{"formula": "ferroelectric orthorhombic hafnium(IV) oxide", "case": "nearest-neighbor F_O–H_i pair, energetically preferred configuration in each charge state", "xc": "HSE06", "remark": "not checked against measurements", "change in defect formation energy at -1.5% volumetric strain under hydrostatic deformation, charge state -2, Fermi level at the VBM [meV]": 144, "change in defect formation energy at +1.5% volumetric strain under hydrostatic deformation, charge state -2, Fermi level at the VBM [meV]": -140, "formation enthalpy change of the defect in charge state -2 with -2% equibiaxial strain in the (001) plane, Fermi energy at the valence-band edge [meV]": -3, "formation enthalpy change of the defect in charge state -2 with +2% equibiaxial strain in the (001) plane, Fermi energy at the valence-band edge [meV]": -113, "formation energy change ΔE_form at the VBM for defect charge -2 (uniaxial stress ∥ [100], -1% strain) [meV]": -41, "formation energy change ΔE_form at the VBM for defect charge -2 (uniaxial stress ∥ [100], +1% strain) [meV]": 25}
{"formula": "3C-carborundum", "sg": "#216", "case": "Cr_Si, energetically preferred configuration in each charge state", "xc": "HSE06", "remark": "not checked against measurements", "change in defect formation energy at -1.5% volumetric strain under hydrostatic deformation, charge state +1, Fermi level at the VBM [meV]": 21, "change in defect formation energy at +1.5% volumetric strain under hydrostatic deformation, charge state +1, Fermi level at the VBM [meV]": -20, "change in defect formation energy at -2% biaxial strain in the (001) plane, most favorable orientation, charge state +1, Fermi level at the VBM [meV]": 64, "ΔE_form (-1% strain, uniaxial stress ∥ [110], q = +1, E_F at VBM, most stable orientation) [meV]": 65, "ΔE_form (+1% strain, uniaxial stress ∥ [110], q = +1, E_F at VBM, most stable orientation) [meV]": 22}
{"formula": "aluminium nitride", "case": "nearest-neighbor V_Al–H_i pair, energetically preferred configuration in each charge state", "xc": "HSE06", "remark": "not checked against measurements", "change in defect formation energy at -1.5% volumetric strain under hydrostatic deformation, charge state -1, Fermi level at the VBM [meV]": 55, "change in defect formation energy at +1.5% volumetric strain under hydrostatic deformation, charge state -1, Fermi level at the VBM [meV]": -70, "formation enthalpy change of the defect in charge state -1 with -2% equibiaxial strain in the (001) plane, Fermi energy at the valence-band edge [meV]": 331, "formation enthalpy change of the defect in charge state -1 with +2% equibiaxial strain in the (001) plane, Fermi energy at the valence-band edge [meV]": -442, "ΔE_form (-1% strain, uniaxial stress ∥ [100], q = -1, E_F at VBM, most stable orientation) [meV]": 62, "ΔE_form (+1% strain, uniaxial stress ∥ [100], q = -1, E_F at VBM, most stable orientation) [meV]": -87}